We ran hybrid DFT (HSE06) on Sb3O3(BO3) (P63/m, hexagonal) (remark: without LO-TO splitting) and found that its highest zone-center phonon is 1321 cm⁻¹.

We ran DFT (r2SCAN) on TiTa3V2C (Fd-3m) and found that its magnetic moment is 0.00 μB per atom.

When eta-Mn3N2 is calculated with r²SCAN+DMFT at 600 K, paramagnetic, with an assumed rate for phonons, the resistivity at 600 K by DMFT is 219 μΩ cm and the Seebeck coefficient at 600 K by DMFT is -14 μV/K.

We ran HSE06+D3 on BaAgCuSiTe4 (I-4, tetragonal) and found that its computed least direct gap is 0.82 eV, its density is 6.10 g/cm³ and its energy above competing phases is 40 meV/atom.

When Sc5GeSe5 (C2/m, monoclinic) is calculated with phonons alone in r²SCAN, at 300 K, the mean free path of electrons at 300 K in r2SCAN, with any correction for spin-orbit coupling is 12.2 nm and the phonon-limited resistivity at 300 K in r2SCAN, with any correction for spin-orbit coupling is 28.40 μΩ cm.

When Hf3SiO8 (P-43m, cubic) is calculated with DFT (r2SCAN), the bulk modulus is 253 GPa.

When the (123) surface plane of CuInGe2N4 (I-4, tetragonal) is calculated with r²SCAN+rVV10, the surface energy is 2.11 J/m².

We ran Meep, on r²SCAN with the gap of VASP's r²SCAN on TiNb3O6 (P6322, hexagonal) (gap: own, wavelength: 365, period: 100, width: 30, height: 150) and found that its wire-grid extinction ratio at 365 nm is 19.4 dB and its wire-grid transmittance at 365 nm is 69 %.